First-principles data

According to r2SCAN meta-GGA, monoclinic GePoO4 (No. 13) has a calculated smallest direct band-gap energy Eg,dir of 3.02 eV.

At the HSE06 hybrid DFT level, trigonal As2Te2IBr (No. 156) shows a calculated smallest direct band-gap energy Eg,dir of 1.37 eV.

At the HSE06 hybrid DFT level, orthorhombic Rb2SnBr4 (No. 64) shows a calculated smallest direct band-gap energy Eg,dir of 1.73 eV.

At the r2SCAN meta-GGA level, rhombohedral TlSnTeCl (No. 160) shows a calculated smallest direct band-gap energy Eg,dir of 1.11 eV.

At the r2SCAN meta-GGA level, monoclinic TlSeH (No. 11) shows a calculated smallest direct band-gap energy Eg,dir of 1.18 eV.

At the HSE06 hybrid DFT level, Bi2MgHfO6 (P21/c) shows a calculated smallest direct band-gap energy Eg,dir of 4.14 eV.

At the HSE06 hybrid DFT level, Sb3O5F3 (P1) shows a calculated smallest direct band-gap energy Eg,dir of 4.32 eV.

At the HSE06 hybrid DFT level, tetragonal GeTe (No. 107) shows a calculated smallest direct band-gap energy Eg,dir of 0.77 eV.